DFT results

With ωB97M-V//ωB97X-D3(BJ), we obtain for the gas-phase dissociative ionization e⁻ + acac → CH3C(O)CHCO + CH3⁺ + 2 e⁻ (parent molecule: the neutral radical of the acetylacetonato ligand) (remark: not checked against measurements) a thermochemical threshold at 0 K of 10.96 eV.

With r²SCAN+rVV10, we obtain for initially unpassivated silver (100) surface with chlorine adsorbed to an areal density of 6.0 atoms/nm² (lateral cell area of 1.33 nm²) (remark: from a provisional projection) an ICOHP(Cl-Ag), mean for added Cl bonded to 4 Ag of -0.75 eV and an ICOBI_avg (Cl–Ag) for added Cl with 4 Cl–Ag bonds of 0.13.

Calculations on GaMe3 adsorbed on bare Ge(100), with buckled dimers (p(2×2)) (non-dissociative adsorption, θ = 0.78 nm⁻²) with RPBE-D3//r²SCAN+rVV10 (remark: the same calculation in r2SCAN+rVV10 missed its lab check; distant slab atoms move, so it may depend on the cell's size; at best metastable, as a reacted form is lower in r2SCAN+rVV10) yield a binding energy to the surface (negative if bound) of -0.34 eV.

With LDA, we obtain for wurtzite GaN with Mg on 8.33% of the cation sites and Hf on 8.33% of the cation sites ((0001) film at +2% biaxial strain, one quasi-random Ga40Mg4Hf4N48 cell) (remark: not checked against measurements) a cell length a of 3.267 Å and a lattice constant c of 5.083 Å.